A neutral vacancy on the O sublattice in Sr₃InO (Pmma, #51) (vs. pure elements, 30 atoms/cell) was studied in r2SCAN, where its formation energy equals 5.68 eV.
A neutral vacancy on the Rh sublattice (site 2 of 3) in La₂Rh₄GaSn₃ (P4̄m2, #115) (vs. pure elements, 30 atoms/cell) was studied in r2SCAN+SOC (remark: doubtful: it includes the strain energy of another functional's geometry), where its formation energy equals 1.03 eV.